Computed values

[PET-OMat-S (machine-learned potential)] ordered Ga0.75Al0.25N (space group #38), +3% [001] uniaxial strain, lateral dimensions fixed: energy relative to the unstrained cell = 8.325 meV/atom, uniaxial stress, positive in tension = 7.676 GPa
[PET-OMat-S (machine-learned potential)] chalcopyrite-type zinc tin phosphide, +3% [110] uniaxial strain, lateral dimensions fixed: energy relative to the unstrained cell = 7.682 meV/atom, uniaxial stress, positive in tension = 3.421 GPa
[r2SCAN] kesterite-type ZnCu2GeTe4, +1% biaxial (110) strain at constant perpendicular cell length: energy relative to the unstrained cell = 2.130 meV/atom, mean in-plane stress, positive in tension = 1.227 GPa
[rVV10] ordered In0.75Ga0.25Se (space group #160), uniaxial strain ε = +0.8% along [11-20]: energy relative to the unstrained cell = 0.306 meV/atom, uniaxial stress, positive in tension = 0.416 GPa
[PET-OMat-S (machine-learned potential)] ordered Rb0.8K0.2H (space group #166), -1% biaxial strain parallel to (0001): energy relative to the unstrained cell = 0.429 meV/atom, mean in-plane stress, positive in tension = -0.262 GPa
[EAM (force field)] γ-titanium aluminide, -3% [001] uniaxial strain, lateral dimensions fixed: energy relative to the unstrained cell = 10.18 meV/atom, uniaxial stress, positive in tension = -6.553 GPa
[PET-OMAD-S+D3(BJ) (machine-learned potential)] Ga2Se2S (space group #8), -3% biaxial strain parallel to (100): energy relative to the unstrained cell = 18.21 meV/atom, mean in-plane stress, positive in tension = -4.779 GPa
[MS0] CsBrF2 (space group #166), +1.5% biaxial strain parallel to (0001): energy relative to the unstrained cell = 0.373 meV/atom, mean in-plane stress, positive in tension = 0.362 GPa
[vdW-DF-cx] tetragonal zircon BiVO4 (space group I41/amd), +1.5% biaxial strain in the (001) plane: energy relative to the unstrained cell = 3.576 meV/atom, mean in-plane stress, positive in tension = 2.521 GPa
[r2SCAN+rVV10] BaCaNi intermetallic (space group #11), uniaxial strain ε = +2% along [100]: energy relative to the unstrained cell = 0.562 meV/atom, uniaxial stress, positive in tension = 0.255 GPa
[r2SCAN] Au3Na2KSbP (space group #160), +1.6% biaxial strain parallel to (0001): energy relative to the unstrained cell = 1.936 meV/atom, mean in-plane stress, positive in tension = 0.745 GPa
[r2SCAN+D3(BJ)] Zr3S2Se4 (space group #164), +2% biaxial (0001) strain at constant perpendicular cell length: energy relative to the unstrained cell = 8.982 meV/atom, mean in-plane stress, positive in tension = 2.809 GPa
[r2SCAN+D3(BJ)] ordered CdS0.25Se0.75 (space group #160), -1% biaxial strain parallel to (0001): energy relative to the unstrained cell = 1.535 meV/atom, mean in-plane stress, positive in tension = -0.895 GPa
[PBEsol] Lu2OSeF2 (space group #166), -1% biaxial strain parallel to (11-20): energy relative to the unstrained cell = 1.883 meV/atom, mean in-plane stress, positive in tension = -2.129 GPa
[r2SCAN] cesium potassium silver antimonide Cs3K2AgSb2 (space group #166), -4.5% biaxial strain parallel to (0001): energy relative to the unstrained cell = 23.45 meV/atom, mean in-plane stress, positive in tension = -2.178 GPa
[PET-MAD-S 1.6 (machine-learned potential)] magnesium mercury zinc selenide MgHgZnSe3 (space group #156), -3% biaxial (11-20) strain at constant perpendicular cell length: energy relative to the unstrained cell = 17.76 meV/atom, mean in-plane stress, positive in tension = -3.844 GPa
[Stillinger-Weber (force field)] Zn3Cd2S2Se3 (space group #44), +1% biaxial strain parallel to (001): energy relative to the unstrained cell = 1.542 meV/atom, mean in-plane stress, positive in tension = 1.058 GPa
[PET-MAD-S 1.6 (machine-learned potential)] Al6P3AsSb2 (space group P3m1), +1% uniaxial strain along [0001]: energy relative to the unstrained cell = 0.946 meV/atom, uniaxial stress, positive in tension = 1.293 GPa
[PET-OMAD-S (machine-learned potential)] ordered Ge0.6Si0.4 (space group #166), +1.5% biaxial strain parallel to (0001): energy relative to the unstrained cell = 4.856 meV/atom, mean in-plane stress, positive in tension = 2.364 GPa
[SevenNet-0 (machine-learned potential)] scandium tin telluride ScSnTe (space group #129), +1% biaxial (001) strain at constant perpendicular cell length: energy relative to the unstrained cell = 2.071 meV/atom, mean in-plane stress, positive in tension = 1.271 GPa
[PET-MAD-S 1.6 (machine-learned potential)] MgSrBaB2S6 (space group #8), +1% biaxial strain parallel to (100): energy relative to the unstrained cell = 1.490 meV/atom, mean in-plane stress, positive in tension = 1.042 GPa
[EAM (force field)] MgPt5 (space group Cmmm), -0.75% uniaxial strain along [100]: energy relative to the unstrained cell = 0.279 meV/atom, uniaxial stress, positive in tension = -0.776 GPa
[r2SCAN] BNbO4 (space group #216), +1% biaxial strain parallel to (001): energy relative to the unstrained cell = 1.369 meV/atom, mean in-plane stress, positive in tension = 1.202 GPa
[r2SCAN] kesterite CZTS, uniaxial strain ε = -1.5% along [001]: energy relative to the unstrained cell = 0.735 meV/atom, uniaxial stress, positive in tension = -0.786 GPa
[PBEsol] Hg5Se4Te (space group R3m), -1.2% uniaxial strain along [0001]: energy relative to the unstrained cell = 0.767 meV/atom, uniaxial stress, positive in tension = -0.686 GPa
[r2SCAN] zinc metagermanate (ZnGeO3) (space group #38), uniaxial strain ε = +2% along [010]: energy relative to the unstrained cell = 3.649 meV/atom, uniaxial stress, positive in tension = 4.152 GPa
[SevenNet-l3i5 (machine-learned potential)] hafnium zirconium carbide HfZr2C3 (space group #156), +0.8% biaxial strain parallel to (0001): energy relative to the unstrained cell = 1.357 meV/atom, mean in-plane stress, positive in tension = 1.637 GPa
[PET-OMat-S (machine-learned potential)] ordered Ge0.25Si0.75 (space group #10), -1.5% biaxial (010) strain at constant perpendicular cell length: energy relative to the unstrained cell = 5.950 meV/atom, mean in-plane stress, positive in tension = -3.126 GPa
[PBEsol] CoSrO6Br (space group #149), uniaxial strain ε = +1% along [0001]: energy relative to the unstrained cell = 0.481 meV/atom, uniaxial stress, positive in tension = 1.243 GPa
[PBEsol] Pt3TiZr2GeSi2 (space group #44), strained +0.75% in shear between [010] and [001]: energy relative to the unstrained cell = 0.259 meV/atom, shear stress = 0.609 GPa
[r2SCAN+rVV10] SnPb3Se3Te (space group #160), -3% biaxial strain parallel to (0001): energy relative to the unstrained cell = 12.61 meV/atom, mean in-plane stress, positive in tension = -2.156 GPa
[PET-OMAD-S (machine-learned potential)] CoCN2 (space group P63/mmc), -3% biaxial strain in the (0001) plane: energy relative to the unstrained cell = 9.913 meV/atom, mean in-plane stress, positive in tension = -6.398 GPa